First-principles data

When a H interstitial defect in c-diindium trioxide (defect charge of +1) is calculated with r²SCAN, the hydrogen–oxygen separation for the 3rd to 4th closest neighbouring oxygen atoms is 2.57 Å, the k_stretch(H–O) for the 3rd–4th nearest O is -0.4 eV/Å², the H–In distance to the 2nd nearest In atom is 2.57 Å, the bond-stretching force constant between hydrogen and its 2nd closest indium atom is 1.8 eV/Å², the separation between hydrogen and its 3rd closest neighbouring indium atom is 2.60 Å and the H–In stretching force constant for the 3rd nearest In atom is 1.7 eV/Å².